First-principles data

Ca2LaTaO6 (No. 148) by PBEsol → static dielectric constant κ 29.0; vs expt.: Ca2LaTaO6 (P21/c): static permittivity = 23 (ceramic, at microwave frequency)
K2HgSnSSe3 (Cm) by r2SCAN (remark: doubtful) → static dielectric constant κ 11.6
γ-Si3N4 (No. 227), under +5.4% shear between [001] and [110] by r2SCAN+D3(BJ) → static dielectric constant κ 11.9; vs expt.: unstrained Si3N4 (amorphous): static permittivity = 7 (low-frequency)
Zn2SnSiN4 (I-4), +2% biaxial strain in the (001) plane, other dimensions held by r2SCAN+D3(BJ) → static dielectric constant κ 11.2
Na2HgSiSe4 (No. 121) by r2SCAN+D3(BJ)-ATM → static dielectric constant κ 10.7
Zn4AsPN6 (No. 8), under biaxial strain of +2% in the (010) plane, other dimensions fixed by PBEsol → static dielectric constant κ 12.1
ScIn2AuO6 (P-1) by PBEsol → static dielectric constant κ 19.8
LaScO2S (No. 99) by r2SCAN → static dielectric constant κ 13.5
ordered K1.5Rb0.5AuP (No. 6) by PBEsol (remark: doubtful) → static dielectric constant κ 13.4
PbSbO2Br (No. 63) by PBEsol → static dielectric constant κ 26.3
wolframite-type ScTaO4, uniaxial strain ε = -3% along [010] by PBEsol → static dielectric constant κ 24.0
Sr2PtO4 (No. 65), at the lattice parameters of Ca2PtO4 by PBEsol (remark: doubtful) → static dielectric constant κ 12.5
Ag2Al2STeSe2 (C2), +1% biaxial strain in the (001) plane by PBEsol (remark: doubtful) → static dielectric constant κ 10.0
Mg2Cd2BeSe5 (Imm2) by r2SCAN → static dielectric constant κ 8.6
Mg2SiO4 (P-3m1), -1.2% uniaxial strain along [1-100] by r2SCAN → static dielectric constant κ 7.4; vs expt.: unstrained Mg2SiO4 (forsterite, Pnma): static permittivity = 6.2 (298 K)
SrCaZnTe3 (No. 63) by PBEsol → static dielectric constant κ 14.7
Ag2GaBSSe3 (No. 1) by PBEsol (remark: doubtful) → static dielectric constant κ 11.8
AlHfNbO6 (P-31c) by PBEsol → static dielectric constant κ 38.8
ordered Mg0.25Zn0.75Te (No. 6) by PBEsol (remark: doubtful) → static dielectric constant κ 10.4
Li5NBr2 (No. 71) by r2SCAN → static dielectric constant κ 7.7
SrLi6F8 (No. 148) by r2SCAN → static dielectric constant κ 6.3
Ba2SrH3O3Br3 (R3) by r2SCAN (remark: doubtful: differences from other cells or methods may come from unequal k-meshes, smearings or other settings) → static dielectric constant κ 8.8
LiNbF6 (No. 225) by PBEsol → static dielectric constant κ 5.9
double perovskite NaLa2TaO6 by r2SCAN → static dielectric constant κ 26.4